First-principles data

## Tb(HCO2)3 [R3m]
r2SCAN meta-GGA results
rms displacement along one axis at 0 K (Tb): 0.032 Å
rms displacement along one axis at 0 K (H): 0.146 Å
rms displacement along one axis at 0 K (C): 0.061 Å
rms displacement along one axis at 0 K (O): 0.064 Å

## Cd2Ru(CN)6 [P-31m]
r2SCAN meta-GGA results
rms displacement along one axis at 0 K (Cd): 0.042 Å
rms displacement along one axis at 0 K (Ru): 0.037 Å
rms displacement along one axis at 0 K (C): 0.062 Å
rms displacement along one axis at 0 K (N): 0.072 Å

## Ca3SbN [Pm-3m]
r2SCAN meta-GGA results
rms displacement along one axis at 0 K (Ca): 0.052 Å
rms displacement along one axis at 0 K (Sb): 0.039 Å
rms displacement along one axis at 0 K (N): 0.058 Å

## Sc2CoSi2 [C2/m]
r2SCAN meta-GGA results
rms displacement along one axis at 0 K (Sc): 0.044 Å
rms displacement along one axis at 0 K (Co): 0.040 Å
rms displacement along one axis at 0 K (Si): 0.047 Å

## wurtzite MgTe
r2SCAN+rVV10 results
rms displacement along one axis at 0 K (Mg): 0.064 Å
rms displacement along one axis at 0 K (Te): 0.045 Å

## β-CrPO4
r2SCAN+U results
rms displacement along one axis at 0 K (Cr): 0.036 Å
rms displacement along one axis at 0 K (P): 0.037 Å
rms displacement along one axis at 0 K (O): 0.052 Å

## Sr2VO4 [P21/c]
r2SCAN+U results
rms displacement along one axis at 0 K (Sr): 0.041 Å
rms displacement along one axis at 0 K (V): 0.039 Å
rms displacement along one axis at 0 K (O): 0.064 Å

## Ni2PdF8 [C2/m]
r2SCAN+U results
rms displacement along one axis at 0 K (Ni): 0.041 Å
rms displacement along one axis at 0 K (Pd): 0.033 Å
rms displacement along one axis at 0 K (F): 0.062 Å

## KHoMo2O8 [Pbcn]
r2SCAN meta-GGA results
rms displacement along one axis at 0 K (K): 0.065 Å
rms displacement along one axis at 0 K (Ho): 0.033 Å
rms displacement along one axis at 0 K (Mo): 0.037 Å
rms displacement along one axis at 0 K (O): 0.062 Å

## CoGeTeO6 [P-31c]
r2SCAN+U results
rms displacement along one axis at 0 K (Co): 0.042 Å
rms displacement along one axis at 0 K (Ge): 0.034 Å
rms displacement along one axis at 0 K (Te): 0.028 Å
rms displacement along one axis at 0 K (O): 0.051 Å

## 6H-perovskite Ba3ZrIr2O9
r2SCAN meta-GGA results
rms displacement along one axis at 0 K (Ba): 0.036 Å
rms displacement along one axis at 0 K (Zr): 0.031 Å
rms displacement along one axis at 0 K (Ir): 0.025 Å
rms displacement along one axis at 0 K (O): 0.057 Å

## Hf5CuSb3 [P63/mcm]
r2SCAN meta-GGA results
rms displacement along one axis at 0 K (Hf): 0.031 Å
rms displacement along one axis at 0 K (Cu): 0.044 Å
rms displacement along one axis at 0 K (Sb): 0.033 Å

## NiFeSe4 [P21/c]
r2SCAN meta-GGA results
rms displacement along one axis at 0 K (Ni): 0.043 Å
rms displacement along one axis at 0 K (Fe): 0.037 Å
rms displacement along one axis at 0 K (Se): 0.037 Å

## cubic Li3Bi [Fm-3m]
r2SCAN meta-GGA results
rms displacement along one axis at 0 K (Li): 0.105 Å
rms displacement along one axis at 0 K (Bi): 0.038 Å

## LaGe [Cmcm]
r2SCAN meta-GGA results
rms displacement along one axis at 0 K (La): 0.037 Å
rms displacement along one axis at 0 K (Ge): 0.045 Å

## NaTbP2S6 [P-1]
r2SCAN meta-GGA results
rms displacement along one axis at 0 K (Na): 0.089 Å
rms displacement along one axis at 0 K (Tb): 0.038 Å
rms displacement along one axis at 0 K (P): 0.047 Å
rms displacement along one axis at 0 K (S): 0.057 Å

## CuIn5Se8 [F-43m]
r2SCAN+rVV10 results
rms displacement along one axis at 0 K (Cu): 0.055 Å
rms displacement along one axis at 0 K (In): 0.043 Å
rms displacement along one axis at 0 K (Se): 0.043 Å

## SrCaO2 [I41/amd]
r2SCAN meta-GGA results
rms displacement along one axis at 0 K (Sr): 0.038 Å
rms displacement along one axis at 0 K (Ca): 0.047 Å
rms displacement along one axis at 0 K (O): 0.061 Å

## SrAg2V4O12 [P4/nbm]
r2SCAN meta-GGA results
rms displacement along one axis at 0 K (Ag): 0.047 Å
rms displacement along one axis at 0 K (Sr): 0.041 Å
rms displacement along one axis at 0 K (V): 0.042 Å
rms displacement along one axis at 0 K (O): 0.065 Å

## BaSr2F6 [I4/mmm]
r2SCAN meta-GGA results
rms displacement along one axis at 0 K (Ba): 0.036 Å
rms displacement along one axis at 0 K (Sr): 0.040 Å
rms displacement along one axis at 0 K (F): 0.064 Å

## HoAsSe [Pnma]
r2SCAN meta-GGA results
rms displacement along one axis at 0 K (Ho): 0.033 Å
rms displacement along one axis at 0 K (As): 0.041 Å
rms displacement along one axis at 0 K (Se): 0.039 Å

## Bi2WO4(TeO3)2 [C2/c]
r2SCAN+rVV10 results
rms displacement along one axis at 0 K (Bi): 0.032 Å
rms displacement along one axis at 0 K (W): 0.029 Å
rms displacement along one axis at 0 K (Te): 0.033 Å
rms displacement along one axis at 0 K (O): 0.061 Å

## TbAgTe2 [P-421m]
r2SCAN+rVV10 results
rms displacement along one axis at 0 K (Ag): 0.053 Å
rms displacement along one axis at 0 K (Tb): 0.038 Å
rms displacement along one axis at 0 K (Te): 0.040 Å

## defect chalcopyrite HgAl2Se4 [I-4]
r2SCAN meta-GGA results
rms displacement along one axis at 0 K (Hg): 0.043 Å
rms displacement along one axis at 0 K (Al): 0.053 Å
rms displacement along one axis at 0 K (Se): 0.045 Å